DFT results

monoclinic PtNiCu6 in C2/m, neutral Ni_Pt, 32-atom supercell
functional: HISS
electronic DOS in a window of about ±0.4 eV centered on the Fermi energy: 0.240 states/eV per atom

FeB-type titanium monoboride, F_B, 1 of 16 replaced
functional: r2SCAN+SOC
electronic DOS in a window of about ±0.4 eV centered on the Fermi energy: 0.489 states/eV per atom

hexagonal Nb2Co12P7 in P-6
functional: N12
electronic DOS in a window of about ±0.4 eV centered on the Fermi energy: 0.940 states/eV per atom
spin polarization near the Fermi level: -11.02 %
maximum site-projected spin moment: 0.481 μB

monoclinic AuTeSe in P2/c
functional: HISS
electronic DOS in a window of about ±0.4 eV centered on the Fermi energy: 0.130 states/eV per atom

PtNb2S4Se2 in C2/m, neutral Nb vacancy, 27-atom cell
functional: r2SCAN+rVV10
electronic DOS in a window of about ±0.4 eV centered on the Fermi energy: 0.228 states/eV per atom

tetragonal Pd2AgCu5 in I4/mmm, Au_Cu (next to 2 Ag, 6 Cu and 4 Pd), 1 of 20 replaced
functional: HSE06 hybrid DFT
electronic DOS in a window of about ±0.4 eV centered on the Fermi energy: 0.232 states/eV per atom

trigonal HfPdIn in P31m, Hg_In, 1 of 9 replaced
functional: rev-vdW-DF2
electronic DOS in a window of about ±0.4 eV centered on the Fermi energy: 0.491 states/eV per atom

Hf2ZrIr9 in P4/mmm
functional: r2SCAN meta-GGA
electronic DOS in a window of about ±0.4 eV centered on the Fermi energy: 0.693 states/eV per atom